{"compound": "CaHf3O8Rb2", "space_group": "R3m", "method": "r2SCAN shifted to the HSE06 gap", "direct-transition absorption onset at α = 1 × 10⁴ cm⁻¹ [eV]": 5.54, "computed energy difference ΔE (absorption onset minus band gap) [eV]": 0.09, "direct-transition absorption onset at α = 10 × 10⁴ cm⁻¹ [eV]": 6.24, "direct-transition absorption coefficient α(589 nm) [per μm]": 0.00, "photovoltaic efficiency limit of a 0.5 μm film from direct optical transitions [%]": 0.0}
{"compound": "ZnO", "space_group": "R3m", "method": "r2SCAN meta-GGA", "shear modulus G [GPa]": 41.8, "modulus of elasticity [GPa]": 115, "Poisson's ratio ν": 0.37, "ρ [g/cc]": 5.72, "bulk modulus B [GPa]": 150, "elastic anisotropy index Aᵁ": 0.33, "measured": "ZnO (P63mc): Young's modulus = 129 GPa (approximate, value used for microwire), Poisson's ratio = 0.351 (ceramic, 298 K, 0.5% porosity), bulk modulus = 139.9 GPa (ultrasonics); ZnO (hexagonal, P63mc): density = 5606 kg/m³, or 5.606 g/cm³ (293 K); ZnO (zincite, P63mc): shear modulus = 46.3 GPa (298 K, isotropic average, constant electric field)"}
{"compound": "AuBa2PPd6", "space_group": "C2/m", "method": "r2SCAN meta-GGA", "Im ε_inter at ħω = 0.5 eV": 28, "Im ε_inter at ħω = 0.75 eV": 17, "Im ε_inter at ħω = 1 eV": 22, "Im ε_inter at ħω = 1.25 eV": 22, "Im ε_inter at ħω = 1.5 eV": 22, "Im ε_inter at ħω = 2 eV": 18}
{"compound": "Au2Pd5V", "space_group": "Pbam", "method": "r2SCAN meta-GGA", "V-3d N(EF) per eV per V atom": 1.23, "Pd-4d N(EF) per eV per Pd atom": 0.40, "Au-5d N(EF) per eV per Au atom": 0.11}
{"compound": "Bi5SbSr8", "space_group": "I-4", "method": "r2SCAN+rVV10", "Bi 6s electron count per atom (filled states)": 1.8, "Bi 6s-band center vs. EF (occupied states) [eV]": -9.69, "Bi 6p electron count per atom (filled states)": 4.7, "Bi 6p-band center vs. EF (occupied states) [eV]": -1.04, "Sb 5s electron count per atom (filled states)": 1.8, "Sb 5s-band center vs. EF (occupied states) [eV]": -8.04}
{"compound": "FeO12Ru2Sr6", "space_group": "C2/m", "method": "r2SCAN+U", "magnetic moment per atom [μB per atom]": 0.48}
{"compound": "AuLa6Ru2", "space_group": "C2/m", "method": "r2SCAN meta-GGA", "formation enthalpy [eV per atom]": -0.38}
{"compound": "S6ScSr2Ta", "space_group": "P2_1/c", "method": "r2SCAN meta-GGA", "formation enthalpy [eV per atom]": -1.92}
{"compound": "In2IrMg6", "space_group": "P-62m", "method": "r2SCAN meta-GGA", "Bader partial charge averaged over Mg sites [e]": 1.46, "Bader partial charge averaged over Ir sites [e]": -4.24, "Bader partial charge averaged over In sites [e]": -2.25}
{"compound": "AlBa2In4Mg3", "space_group": "P-4m2", "method": "r2SCAN meta-GGA", "ħω_p [eV]": 4.11, "vF,rms [×10⁵ m/s]": 6.97, "interconnect figure of merit ρλ [×10⁻¹⁶ Ω m²]": 21.7, "lowest plasma frequency ωp [eV]": 2.41, "max. plasma freq. [eV]": 4.74, "ρλ product along the best axis [×10⁻¹⁶ Ω m²]": 16.8}
{"compound": "Ag3Cl2F6V", "space_group": "C2/m", "method": "HSE06 hybrid DFT", "computed lowest direct bandgap [eV]": 1.26, "computed E_gap with SO coupling [eV]": 1.22}
{"compound": "Ca2GdRuO6", "space_group": "Pc", "method": "r2SCAN shifted to the HSE06 gap", "static index of refraction (electronic only)": 2.20, "ε∞": 4.85, "589 nm refractive index": 2.32, "optical anisotropy Δn in the long-wavelength limit": 0.050, "birefringence value (Δn) at λ = 589 nm": 0.068, "νd": 11}
{"compound": "LaPt2TiZn", "space_group": "I-4m2", "method": "r2SCAN meta-GGA", "shear modulus G [GPa]": 21.9, "modulus of elasticity [GPa]": 62.1, "Poisson's ratio ν": 0.42, "ρ [g/cc]": 10.8, "bulk modulus B [GPa]": 123, "elastic anisotropy index Aᵁ": 0.54}
{"compound": "K2Re3Se6", "space_group": "C2/c", "method": "r2SCAN + SOC", "r2SCAN gap with SOC [eV]": 1.37}
{"compound": "Co3Ni4V", "space_group": "I4/mmm", "method": "r2SCAN + SOC", "μ_orb of V (spins ∥ c) [μ_B]": -0.011, "μ_orb of Ni (spins ∥ c) [μ_B]": 0.033, "μ_orb of V (spins ∥ a) [μ_B]": -0.007, "μ_orb of Ni (spins ∥ a) [μ_B]": 0.025}
{"compound": "Hf2O", "space_group": "Pnnm", "method": "r2SCAN meta-GGA", "formation enthalpy [eV per atom]": -1.88}
{"compound": "In2Pd3Zr", "space_group": "P4/mmm", "method": "r2SCAN meta-GGA", "mean atoms-in-molecules (AIM) basin volume for Zr [Å^3]": 13.2, "mean atoms-in-molecules (AIM) basin volume for Pd [Å^3]": 19.9, "mean atoms-in-molecules (AIM) basin volume for In [Å^3]": 17.8}
{"compound": "IrNiY6", "space_group": "Pmc2_1", "method": "r2SCAN meta-GGA", "magnetic moment per atom [μB per atom]": 0.10}
{"compound": "CsF6HgY", "space_group": "Imma", "method": "r2SCAN meta-GGA", "closest Y–F contact distance [Å]": 2.16, "closest Hg–F contact distance [Å]": 2.20, "closest Cs–F contact distance [Å]": 2.94}
{"compound": "Ba2CuO2I", "space_group": "P21/m", "method": "r2SCAN+rVV10", "shear modulus G [GPa]": 12.4, "modulus of elasticity [GPa]": 33.1, "Poisson's ratio ν": 0.33, "ρ [g/cc]": 4.94, "bulk modulus B [GPa]": 32.1, "elastic anisotropy index Aᵁ": 0.89}
{"compound": "As3Ca2O2Sc4", "space_group": "I4/mmm", "method": "r2SCAN meta-GGA", "remark": "metallic, and in good metals electrons carry most of the heat", "bulk-to-shear modulus ratio": 1.71, "compressional wave velocity [km/s]": 6.24, "transverse acoustic velocity [km/s]": 3.58, "average speed of sound [km/s]": 3.98, "Debye temperature (ΘD) [K]": 445, "κ_min [W/(m K)]": 1.1}
{"compound": "La3Ni2Si3", "space_group": "Cmcm", "method": "r2SCAN meta-GGA", "reflectivity (450 nm) [%]": 48, "reflectivity (550 nm) [%]": 50, "reflectivity (633 nm) [%]": 47, "reflectivity (650 nm) [%]": 47}
{"compound": "Ca2NiZn7", "space_group": "P-4m2", "method": "r2SCAN meta-GGA", "energy width ΔE of the hyperbolic window [eV]": 0.00, "mean imaginary dielectric constant ε₂ due to interband transitions at wavelengths of 800 to 2500 nm": 44}
{"compound": "Y4Pd3Sn", "space_group": "Pmm2", "method": "r2SCAN meta-GGA", "unscreened free-carrier plasma energy ħω_p [eV]": 3.31, "lowest unscreened intraband plasma energy over electric-field directions [eV]": 1.87, "lowest-energy plasmon [eV]": 12.04, "negative of the ratio of the real to the imaginary part of the permittivity at 633 nm": 0.22, "solar absorptance αs (opaque) [%]": 45, "visible light transmittance of a 10 nm film [%]": 33}